First-principles data

| crystal | space group | case | functional | remark | result |
|---|---|---|---|---|---|
| monoclinic V2Cu5O10 (10-1) | P21/c, No. 14 | O-terminated, with O, O, Cu, CuO and O beneath | r2SCAN | - | magnetization integrated within the sphere around each topmost Cu atom 0.52 μ_B |
| orthorhombic IrSc2BiO8 (100) | Cmmm, No. 65 | O-terminated, with O beneath | r2SCAN | - | magnetization integrated within the sphere around each topmost Ir atom 0.38 μ_B |
| orthorhombic Sn2Mn3 (100) | Pnma, No. 62 | Sn-terminated, with MnSn beneath | r2SCAN | - | magnetization integrated within the sphere around each topmost Mn atom 4.11 μ_B |
| tetragonal UPS (100) | P4/nmm, No. 129 | terminated by half a plane of UPS, with UPS beneath | r2SCAN | - | magnetization integrated within the sphere around each topmost U atom 2.46 μ_B |
| Y2Cu2O5 | Pnma | (001) surface, ending in CuO2 over Y2CuO3 | r2SCAN | - | magnetization integrated within the sphere around each topmost Cu atom 0.56 μ_B |
| tetragonal Pd8Co (301) | I4/mmm, No. 139 | Pd8Co-terminated, with Pd8Co beneath | r2SCAN | - | magnetization integrated within the sphere around each topmost Pd atom 0.31 μ_B; magnetization integrated within the sphere around each topmost Co atom 2.41 μ_B |
| hexagonal FeTm6Sb2 (10-10) | P-62m, No. 189 | Tm-terminated, with Sb beneath | r²SCAN+rVV10 | 4f moments left out | magnetization integrated within the sphere around each topmost Fe atom 2.38 μ_B |
| polydymite (Ni3S4) | - | (110) slab, terminated by half a plane of S, with half a plane of Ni, half a plane of S and Ni2S2 beneath | r2SCAN | - | magnetization integrated within the sphere around each topmost Ni atom 0.41 μ_B |
| monoclinic Mn5O8 (110) | C2/m, No. 12 | O-terminated, with O and Mn beneath | r²SCAN+U | - | magnetization integrated within the sphere around each topmost Mn atom 3.13 μ_B |
| BaIrO3 | C2/c | (010) surface, ending in half a plane of Ba2Ir2 over O | r2SCAN | - | magnetization integrated within the sphere around each topmost Ir atom 0.00 μ_B |
| Dy2Mo2O7 | I41/a | (100) surface, ending in half a plane of O over half a plane of DyMo, half a plane of O and DyMoO3 | r²SCAN+U | 4f moments left out | magnetization integrated within the sphere around each topmost Mo atom 1.09 μ_B |
| monoclinic MnV10 (20-1) | C2/m, No. 12 | V-terminated, with V, V, V, V and Mn beneath | r2SCAN | - | magnetization integrated within the sphere around each topmost V atom 1.79 μ_B; magnetization integrated within the sphere around each topmost Mn atom 2.23 μ_B |
| monoclinic Au2CuF8 (011) | P21/c, No. 14 | F-terminated, with F, Au and F beneath | r2SCAN | - | magnetization integrated within the sphere around each topmost Cu atom 0.76 μ_B |
| layered perovskite RuSr2O4 (001) | - | O-terminated, with Sr beneath | r2SCAN | - | magnetization integrated within the sphere around each topmost Ru atom 1.10 μ_B |
| tetragonal Pt4Rh (110) | I4/m, No. 87 | terminated by half a plane of Rh, with Pt beneath | r2SCAN | - | magnetization integrated within the sphere around each topmost Rh atom 0.91 μ_B; magnetization integrated within the sphere around each topmost Pt atom 0.22 μ_B |
| monoclinic FeBiCa2O6 (111) | C2/m, No. 12 | O-terminated, with O and O beneath | r²SCAN+U | - | magnetization integrated within the sphere around each topmost Fe atom 3.12 μ_B |
| monoclinic MnCoBi2O6 (111) | C2/c, No. 15 | terminated by O (out of Bi2O2), with Bi2O (out of Bi2O2) and O beneath | r²SCAN+U | - | magnetization integrated within the sphere around each topmost Co atom 2.55 μ_B; magnetization integrated within the sphere around each topmost Mn atom 2.69 μ_B |
| cubic SnMnRu2 (110) | Fm-3m, No. 225 | SnMnRu2-terminated, with SnMnRu2 beneath | r2SCAN | - | magnetization integrated within the sphere around each topmost Mn atom 3.89 μ_B |
| triclinic C10H12FeN6O2PdS4 (011) | P-1, No. 2 | C-terminated, with H beneath | r²SCAN+rVV10 | - | magnetization integrated within the sphere around each topmost Fe atom 3.54 μ_B |
| CrVO4-type FePO4 (111) | - | terminated by half a plane of Fe, with O beneath | r²SCAN+U | - | magnetization integrated within the sphere around each topmost Fe atom 3.83 μ_B |
| monoclinic Mn4CoO8 (001) | C2/m, No. 12 | terminated by half a plane of Mn, with 4 O beneath | r2SCAN | - | magnetization integrated within the sphere around each topmost Mn atom 3.89 μ_B |
| tetragonal CoYC (001) | P42/mmc, No. 131 | terminated by half a plane of Y, with CoC beneath | r2SCAN | - | magnetization integrated within the sphere around each topmost Co atom 1.33 μ_B |
| trigonal CoZn4O5 (11-20) | P3m1, No. 156 | CoZn4O5-terminated, with CoZn4O5, pattern: 2 of 2 that end so beneath | r²SCAN+U | - | magnetization integrated within the sphere around each topmost Co atom 2.40 μ_B |
| monoclinic FeSrP2O7 (100) | P21/c, No. 14 | SrO-terminated, with PO beneath | r²SCAN+U | - | magnetization integrated within the sphere around each topmost Fe atom 3.28 μ_B |
| tetragonal RuMnV2 (102) | P4/mmm, No. 123 | RuMnV2-terminated, with RuMnV2 beneath | r2SCAN | - | magnetization integrated within the sphere around each topmost V atom 1.92 μ_B; magnetization integrated within the sphere around each topmost Mn atom 3.48 μ_B; magnetization integrated within the sphere around each topmost Ru atom 0.73 μ_B |
| monoclinic IrPdSr2O6 (100) | C2/m, No. 12 | Sr-terminated, with O beneath | r2SCAN | - | magnetization integrated within the sphere around each topmost O atom 0.42 μ_B; magnetization integrated within the sphere around each topmost Ir atom 0.99 μ_B |
| monoclinic TiCaF5 (11-2) | C2/c, No. 15 | F-terminated, with F and F beneath | r²SCAN+U | - | magnetization integrated within the sphere around each topmost Ti atom 0.70 μ_B |
| VS | P63/mmc | (21-30) surface, ending in S over 2 V, S and S | r2SCAN | - | magnetization integrated within the sphere around each topmost V atom 2.03 μ_B |
| orthorhombic FeTiSi (011) | Amm2, No. 38 | Ti-terminated, with Si beneath | r2SCAN | - | magnetization integrated within the sphere around each topmost Fe atom 2.51 μ_B |
| orthorhombic Cr2C (110) | Pnnm, No. 58 | Cr-terminated, with Cr and 2 C beneath | r2SCAN | - | magnetization integrated within the sphere around each topmost Cr atom 2.94 μ_B |
| hexagonal InSc2 (0001) | P63/mmc, No. 194 | terminated by half a plane of Sc, with ScIn beneath | r2SCAN | - | magnetization integrated within the sphere around each topmost Sc atom 0.59 μ_B |
| orthorhombic AuEu2Ge3 (001) | Fmmm, No. 69 | terminated by half a plane of Eu, with 2 Ge beneath | r2SCAN | - | magnetization integrated within the sphere around each topmost Eu atom 6.80 μ_B |